First-principles data

Al<sub>2</sub>Ga<sub>3</sub>InN<sub>6</sub> (space group #156), Mn-for-Al substitution (site 2 of 2), substitution level 1/6; DFT (PBE); total magnetic moment per cell 4 μB; maximum atom-resolved spin moment 3.755 μB
AlAuC<sub>2</sub>N<sub>4</sub> (space group #12), B-for-C substitution, 16.7% B doping; DFT-LDA (remark: doubtful); total magnetic moment per cell 0.006 μB; maximum atom-resolved spin moment 0.002 μB
TaYO<sub>4</sub> (space group #119), neutral vacant O site (next to 1 Ta and 2 Y), 30-atom supercell; DFT (PBEsol) (remark: doubtful); total magnetic moment per cell 0.221 μB; maximum atom-resolved spin moment 0.033 μB
BiK<sub>3</sub>O<sub>3</sub> (space group #198), Pb-for-Bi substitution, substitution level 1/4; mBJ; total magnetic moment per cell 1 μB; maximum atom-resolved spin moment 0.256 μB
SnGeSiN<sub>4</sub> (space group #9), Ga-for-Sn substitution, substitution level 1/4; DFT (PBEsol); total magnetic moment per cell 0.998 μB; maximum atom-resolved spin moment 0.114 μB
r-BN (space group R3m), neutral N vacancy, 32-atom cell; r2SCAN+rVV10 (remark: doubtful); total magnetic moment per cell 0.998 μB
Al<sub>2</sub>Se<sub>3</sub> (space group #146), As-for-Se substitution (site 2 of 4), substitution level 1/24; r2SCAN meta-GGA; total magnetic moment per cell 0.999 μB; maximum atom-resolved spin moment 0.075 μB
Ga<sub>4</sub>P<sub>3</sub>N (space group #38), neutral vacant N site, 32-atom supercell; DFT-LDA (remark: doubtful); total magnetic moment per cell 0.140 μB; maximum atom-resolved spin moment 0.004 μB
ordered Hf<sub>0.75</sub>Zr<sub>0.25</sub>O<sub>2</sub> (space group #10), neutral vacant Hf site (site 1 of 2), 24-atom supercell; TPSS; total magnetic moment per cell 3.99 μB; maximum atom-resolved spin moment 0.585 μB
Mg2SiO4 (space group P-3m1), N substituting for O (site 1 of 2), 1 in 24; r2SCAN+D4; total magnetic moment per cell 1 μB; maximum atom-resolved spin moment 0.478 μB
MgCl<sub>2</sub> (space group #136), neutral vacant Cl site, biaxial ε<sub>∥</sub> = -1% on (001), 24 atoms/cell; DFT (PBE); total magnetic moment per cell 1.003 μB; maximum atom-resolved spin moment 0.045 μB
GaAl2N3 (space group P3m1), C substituting for N (site 2 of 6), 16.7% C; DFT (PBE) (remark: doubtful); total magnetic moment per cell 0.210 μB; maximum atom-resolved spin moment 0.116 μB
Ge3Si3N8 (space group Pm), neutral Ge vacancy (site 1 of 3), 28-atom cell; optB88-vdW; total magnetic moment per cell 4 μB; maximum atom-resolved spin moment 0.587 μB
ordered AlSe<sub>0.5</sub>S<sub>0.5</sub> (space group #187), P-for-Se substitution, substitution level 1/18; PBE+D3; total magnetic moment per cell 1 μB; maximum atom-resolved spin moment 0.140 μB
ordered Sc<sub>0.25</sub>Al<sub>0.75</sub>N (space group #221), neutral vacant Al site, 32-atom supercell; r2SCAN+D3(BJ)-ATM (remark: doubtful: the moment doesn't fit the electron count, so bands are partly filled on this k-mesh); total magnetic moment per cell 1.346 μB; maximum atom-resolved spin moment 0.123 μB
MoZrLi<sub>2</sub>O<sub>6</sub> (space group #146), neutral Mo antisite on the Zr site, 40-atom supercell; DFT (PBE); total magnetic moment per cell 2 μB
NbS<sub>2</sub>I<sub>2</sub>, Te-for-I substitution in a sheet, 25% Te doping; DFT-LDA (remark: doubtful: the moment doesn't fit the electron count, so bands are partly filled on this k-mesh); total magnetic moment per cell 0.769 μB; maximum atom-resolved spin moment 0.194 μB
MgCdTe2 (space group R3m), Ga substituting for Cd, 1 in 7; PBE0 (remark: doubtful); total magnetic moment per cell 1 μB; maximum atom-resolved spin moment 0.153 μB
GaInSeTe, Pb-for-Ga substitution in a sheet, substitution level 1/9; HSE06 hybrid DFT (remark: doubtful); total magnetic moment per cell 1 μB
SrBaF<sub>2</sub>ClI (space group #6), Te-for-Cl substitution (9-fold site), 25% Te doping; r2SCAN+rVV10; total magnetic moment per cell 1 μB; maximum atom-resolved spin moment 0.558 μB
Li2NbBiO6 (space group R3), neutral Li vacancy (3-fold site), 40-atom cell; r2SCAN meta-GGA; total magnetic moment per cell 1 μB; maximum atom-resolved spin moment 0.188 μB
Cu2InGaO4 (space group P-3m1), Pt substituting for Cu, 1 in 8; DFT (PBEsol); total magnetic moment per cell 0.969 μB; maximum atom-resolved spin moment 0.349 μB
GaInO<sub>3</sub> (space group #194), P-for-O substitution (3-fold site), substitution level 1/18; DFT (PBE); total magnetic moment per cell 0.998 μB; maximum atom-resolved spin moment 0.323 μB
SnSi<sub>6</sub>C<sub>7</sub> (space group #160), B-for-C substitution (site 2 of 7), 4.76% B doping; mBJ (remark: doubtful); total magnetic moment per cell 0.120 μB; maximum atom-resolved spin moment 0.028 μB